compound; symmetry; system; theory; remark; result; experiment
KTaO3; Pm-3m; started as Pm-3m; PBEsol; -; bulk modulus 204 GPa; bulk modulus = 235 GPa (cubic perovskite, adiabatic)
NaBTiO4; I-4, #82; -; r2SCAN; without LO-TO splitting; top optical phonon 974 cm⁻¹; -
Al5In2Sb4As3; R3m, #160; at 2 GPa; LC-ωPBE+SOC; -; computed band gap 5.4 eV; -
In5N3Sb2; R-3m, #166; -; PET-OMat-S (machine-learned potential); -; volume 19 Å³ per atom; -
2H-tungsten diselenide; -; -; DD-r2SCANH; -; computed band gap 1.5 eV; band gap = 1.2 eV (2H, bulk, indirect)
Na2LaScTe4; P2/m; -; r2SCAN; -; static permittivity 17; -
HfMoWO8 (hafnium molybdenum tungsten oxide); P3m1, #156; -; r2SCAN+D3(BJ); doubtful: the cell and its end members may not have kept one structure; energy of mixing from HfW2O8 and HfMo2O8 in the P-3m1 structure 0.257 meV/atom; -
GaB4P4Sb; Imm2, #44; -; HSE06; doubtful; computed band gap 0.4 eV; -